Task: estimate the PBE0 result for ordered Sr$_{0.5}$Ca$_{0.5}$AlSiO$_{4}$F (space group C2) (-2.25% equibiaxial strain in (010)).
Answer: calculated minimum direct band gap 8.115 eV